Simulation summary

formula, symmetry, system, theory, remark, result
monoclinic barium strontium titanium oxide Ba2SrTi3O9, Cm, +1% biaxial strain in the (001) plane, DFT-PBE, -, E_strain 1.755 meV/atom; average in-plane stress (tensile positive) 2.449 GPa
ZrNbC2, R-3m, -, DFT-PBEsol, -, density of states at the Fermi level 0.324 states/eV per atom; mean carrier speed at the Fermi energy 6.834 10⁵ m/s
cubic strontium tantalum oxide Sr2Ta2O7, Fd-3m, on the lattice of Ca2Ta2O7, DFT-PBE, -, low-frequency dielectric constant 47.1
Ge2BiGa3S8, C222, -, DFT-PBEsol, doubtful: it includes the strain energy of another functional's geometry, E_f -0.36 eV atom⁻¹
hafnium vanadium selenide HfVSe4, -, "ultrathin sheet, +4% biaxial strain in its plane", DFT-PBEsol, -, mean NN distance 2.561 angstrom; thickness d from the bottommost to the topmost atom 3.090 angstrom; minimum first-shell distance around Hf 2.648 angstrom; distance from Hf to its farthest first-shell neighbor 2.660 angstrom
cubic strontium indium vanadium oxide Sr2InVO6, Fm-3m, +0.75% shear strain between [110] and [001], DFT-PBEsol, doubtful, me* 2.08 m_0
tetragonal intermetallic Fe3CoMnNi, P4mm, -, WC, doubtful, electronic DOS in a window of about ±0.2 eV centered on the Fermi energy 1.169 states/eV per atom; spin polarization near the Fermi level 11.81 %; highest spin moment of any atom 2.165 μ_B
rhombohedral ordered In0.5Al0.5P0.75As0.25, R3m, -3.6% biaxial strain in the (0001) plane, LAK, -, hole conductivity effective mass (directional harmonic mean) 0.309 m_0
cubic zinc hafnium oxide Zn2HfO4, Fd-3m, -, DFT-PBE, -, me* 0.33 m_0
K3Sb, Fm-3m, at 2 GPa, DFT (r2SCAN), without LO-TO splitting, highest optical phonon frequency at Γ 133 1/cm
WMo3S5Se3, Cm, +0.8% biaxial strain in the (100) plane, PBE+D3(BJ), -, hole conductivity effective mass (directional harmonic mean) 0.736 m_0; E_strain 1.853 meV/atom; average in-plane stress (tensile positive) 2.019 GPa
trigonal intermetallic PdAu6AgIn2, P3m1, -, vdW-DF2, doubtful: it includes the strain energy of another functional's geometry, E_f 0.03 eV atom⁻¹
trigonal Ge2SiC3, P3m1, -, DFT-PBEsol, -, atomic volume 11.6 A^3/atom
rhombohedral CaMgSeTe, R3m, -, LDA (VWN), -, me* 0.17 m_0
InGa7Se7S, P3m1, -, DFT (LDA), -, me* 0.11 m_0
MgZn7O8, P3m1, -3% biaxial strain in the (0001) plane, DFT (LDA), -, theoretical smallest direct gap 0.801 eV
B1 LaP, -, +1.5% biaxial strain in the (001) plane, DFT-PBEsol, doubtful, electronic DOS in a window of about ±0.2 eV centered on the Fermi energy 0.106 states/eV per atom
tetragonal rubidium yttrium molybdenum oxide RbYMo2O6, P4/mmm, -, DFT-PBE, -, density 6.098 g cm⁻³; mean NN distance 2.139 angstrom; cell length a 4.003 angstrom; length of lattice vector c 7.858 angstrom; ⟨d⟩ from the Mo site to its 6 NNs 1.998 angstrom
MoSTe, Cm, +4.5% uniaxial strain along [001], PBE+D3(BJ), -, atomic volume 21.5 A^3/atom
tetragonal yttrium indium aluminum nitride YIn2AlN4, I-4m2, -, PET-OMAD-S (machine-learned potential), -, atomic volume 12.1 A^3/atom
trigonal K2GeF6, -, -1.5% uniaxial strain along [0001], DFT-PBEsol, -, low-frequency dielectric constant 7.2
orthorhombic LaVO3, -, spins alternating (010) planes, DFT-PBE, -, density 6.493 g cm⁻³; mean NN distance 2.088 angstrom
rhombohedral Hf2Ti2CN3, R-3m, -, optB88-vdW, -, electronic DOS in a window of about ±0.2 eV centered on the Fermi energy 0.319 states/eV per atom
monoclinic molybdenum chromium selenide MoCrSe6, Pm, -, vdW-DF, doubtful, electronic DOS in a window of about ±0.2 eV centered on the Fermi energy 0.276 states/eV per atom
tetragonal barium ruthenium tantalum oxide Ba2RuTaO6, P4/mmm, -, DFT-PBE, -, net magnetization 0.10 Bohr magnetons per atom
trigonal gallium aluminum phosphide GaAl2P3, P3m1, -, DFT-PBE, without LO-TO splitting, highest optical phonon frequency at Γ 433 1/cm
monoclinic scandium indium gallium nitride Sc3InGa2N6, Cm, +1.5% biaxial strain in the (001) plane, DFT-PBEsol, -, distance from Ga to its farthest first-shell neighbor 2.243 angstrom; ε⊥ (normal to the (001) plane) -1.446 %
lanarkite (Pb2SO5), -, -1% uniaxial strain along [010], DFT-PBE, -, hole conductivity effective mass (directional harmonic mean) 1.993 m_0; E_strain 0.288 meV/atom; stress along the uniaxial loading direction (positive for tension) -0.543 GPa
hexagonal gadolinium zinc silicide Gd4Zn3Si5, P-6m2, -, PBE+U, -, cell length a 4.128 angstrom; length of lattice vector c 16.25 angstrom
CaY, Pm-3m, -2% uniaxial strain along [110], vdW-DF-cx, -, electronic DOS in a window of about ±0.2 eV centered on the Fermi energy 1.589 states/eV per atom; mean carrier speed at the Fermi energy 2.410 10⁵ m/s; E_strain 1.352 meV/atom; stress along the uniaxial loading direction (positive for tension) -0.664 GPa
tetragonal ordered PbZr0.5Ti0.5O3, P4/mmm, -, DFT (LDA), -, me* 0.27 m_0
monoclinic Li2CoSi2O6, C2/c, -, PBE+U, -, highest spin moment of any atom 2.710 μ_B